Simulation summary

HSE06 on r2SCAN geometries run on a-InGaO (In:Ga = 1:2), Ga atom (bonded to 4 O; to 5 O without the defect; 3.31 Å from the defect) at an O vacancy with one H 2.3 Å away (charge -1; as H on metal; the missing O was bonded to 1 In and 3 Ga; the metals nearest to the vacant site are Ga at 1.6 Å, Ga at 1.7 Å, Ga at 2.3 Å, In at 2.7 Å and Ga at 3.3 Å) (remark: such values missed their lab check; a learned potential made the glass; metals trap two of the electrons, and in HSE06 such forms are almost never as stable as charge +1) finished: nuclear quadrupole coupling constant C_Q of ⁷¹Ga = -14.7 MHz
r²SCAN run on a-GaZnO (Ga:Zn = 1:1), Ga atom (bonded to 4 O at 1.81 to 1.91 Å), quenched structure 7, no defects (remark: such values missed their lab check; a learned potential made the glass) finished: nuclear quadrupole coupling constant C_Q of ⁷¹Ga = 15.8 MHz, ηQ = 0.84
r²SCAN run on a-InGaO (In:Ga = 1:5), Ga atom (bonded to 5 O at 1.89 to 2.05 Å), quenched structure 8, no defects (remark: such values missed their lab check; a learned potential made the glass) finished: nuclear quadrupole coupling constant C_Q of ⁷¹Ga = 16.0 MHz, ηQ = 0.48
r²SCAN run on a-InGaZnO (In:Ga:Zn = 4:1:1), Ga atom (bonded to 4 O; 3.94 Å from the defect) at an O vacancy (charge 0; the missing O was bonded to 4 In; nearest metals In at 1.6 Å, In at 1.9 Å, In at 2.0 Å, In at 2.7 Å and In at 3.6 Å) (remark: such values missed their lab check; a learned potential made the glass) finished: nuclear quadrupole coupling constant C_Q of ⁷¹Ga = 20.5 MHz, ηQ = 0.76
r²SCAN run on a-InGaZnO (In:Ga:Zn = 1:4:1), Ga atom (bonded to 5 O; 3.21 Å from the defect) at an O vacancy (charge +2; the missing O was bonded to 3 In and 1 Ga; nearest metals In at 2.4 Å, In at 2.5 Å, In at 2.5 Å, Ga at 2.5 Å and Ga at 3.2 Å) (remark: such values missed their lab check; a learned potential made the glass; includes a lasting rearrangement of the glass) finished: nuclear quadrupole coupling constant C_Q of ⁷¹Ga = -30.4 MHz, ηQ = 0.54
LAK on r2SCAN geometries run on a-Ga2O3, Ga atom (bonded to 4 O; 2.99 Å from the defect) at interstitial H (charge -1; as H on metal; nearest metals Ga at 1.5 Å, Ga at 2.2 Å, Ga at 2.7 Å, Ga at 2.8 Å and Ga at 2.9 Å) (remark: such values missed their lab check; a learned potential made the glass; usually not the lowest form at this charge) finished: nuclear quadrupole coupling constant C_Q of ⁷¹Ga = 6.2 MHz
r²SCAN run on a-InGaZnO (In:Ga:Zn = 2:3:1), Ga atom (bonded to 5 O at 1.86 to 2.07 Å), quenched structure 6, no defects (remark: such values missed their lab check; a learned potential made the glass) finished: nuclear quadrupole coupling constant C_Q of ⁷¹Ga = 12.0 MHz, ηQ = 0.45
r²SCAN run on amorphous Ga-Zn oxide (Ga:Zn = 2:1), Ga atom (neighbours O at 1.83, 1.86 and 1.87 Å; H at 1.57 Å; nearest metal Ga at 2.98 Å; 1.57 Å from the defect) at an O vacancy holding one H (charge -1; as H on metal; the missing O was bonded to 2 Ga and 1 Zn; nearest metals Ga at 1.7 Å, Zn at 2.0 Å, Ga at 2.5 Å, Zn at 3.0 Å and Ga at 3.1 Å) (remark: such values missed their lab check; a learned potential made the glass; metals trap two of the electrons) finished: nuclear quadrupole coupling constant C_Q of ⁷¹Ga = 15.8 MHz, ηQ = 0.63